First-principles data

Task: estimate the r2SCAN meta-GGA result for ScHf2Pd3 in Imma.
Answer: λ at the reflectance dip 420 nm and reflectance at the dip 24 %

Q: What does r2SCAN meta-GGA give for Y6C2PS3 in No. 12?
A: The λ at the reflectance dip is 390 nm and the reflectance at the dip is 24 %.

Task: estimate the r2SCAN meta-GGA result for Ti4SiC2 in No. 63.
Answer: λ at the reflectance dip 660 nm and reflectance at the dip 43 %

Task: estimate the r2SCAN meta-GGA result for CaSc2S3 in No. 164.
Answer: λ at the reflectance dip 430 nm and reflectance at the dip 5 %

Q: What does r2SCAN meta-GGA give for RuPtCuSi in F-43m?
A: The λ at the reflectance dip is 540 nm and the reflectance at the dip is 45 %.

Task: estimate the r2SCAN+rVV10 result for SrPdBi in No. 194.
Answer: λ at the reflectance dip 390 nm and reflectance at the dip 22 %

Q: What does r2SCAN meta-GGA give for YAg2Sn2 in No. 139?
A: The λ at the reflectance dip is 410 nm and the reflectance at the dip is 44 %.

Task: estimate the r2SCAN meta-GGA result for Mg2InN in No. 194.
Answer: λ at the reflectance dip 420 nm and reflectance at the dip 54 %

Task: estimate the r2SCAN meta-GGA result for SrCuAuSi2 in No. 119.
Answer: λ at the reflectance dip 480 nm and reflectance at the dip 37 %

Q: What does r2SCAN meta-GGA give for Hf3Zr in P63/mmc?
A: The λ at the reflectance dip is 650 nm and the reflectance at the dip is 55 %.

Task: estimate the r2SCAN meta-GGA result for HfZrRh2 in No. 63.
Answer: λ at the reflectance dip 440 nm and reflectance at the dip 41 %

Task: estimate the r2SCAN meta-GGA result for Ti2VFe3 in No. 123.
Answer: λ at the reflectance dip 500 nm and reflectance at the dip 47 %

Task: estimate the r2SCAN meta-GGA result for YGa2 in No. 141.
Answer: λ at the reflectance dip 580 nm and reflectance at the dip 40 %

Task: estimate the r2SCAN meta-GGA result for ThPaNi2As2 in No. 164.
Answer: λ at the reflectance dip 630 nm and reflectance at the dip 45 %

Q: What does r2SCAN meta-GGA give for LaMgRh in No. 62?
A: The λ at the reflectance dip is 700 nm and the reflectance at the dip is 49 %.

Q: What does r2SCAN meta-GGA give for YSc2Au in No. 71?
A: The λ at the reflectance dip is 630 nm and the reflectance at the dip is 50 %.

Task: estimate the r2SCAN meta-GGA result for Y5PtAu4 in No. 123.
Answer: λ at the reflectance dip 400 nm and reflectance at the dip 29 %

Task: estimate the r2SCAN meta-GGA result for Er2NiSn6 in No. 65.
Answer: λ at the reflectance dip 460 nm and reflectance at the dip 54 %

Task: estimate the r2SCAN meta-GGA result for Ca2Ni4SnAs3 in P-4m2.
Answer: λ at the reflectance dip 460 nm and reflectance at the dip 29 %

Task: estimate the r2SCAN meta-GGA result for YIrP in No. 109.
Answer: λ at the reflectance dip 570 nm and reflectance at the dip 45 %

Q: What does r2SCAN meta-GGA give for YAu2Ge in Cmcm?
A: The λ at the reflectance dip is 410 nm and the reflectance at the dip is 49 %.

Q: What does r2SCAN meta-GGA give for CaZrZn in I4/mmm?
A: The λ at the reflectance dip is 410 nm and the reflectance at the dip is 39 %.

Task: estimate the r2SCAN meta-GGA result for HfPd5 in No. 65.
Answer: λ at the reflectance dip 660 nm and reflectance at the dip 51 %

Task: estimate the r2SCAN meta-GGA result for Cu3Al in Pmmn.
Answer: λ at the reflectance dip 420 nm and reflectance at the dip 31 %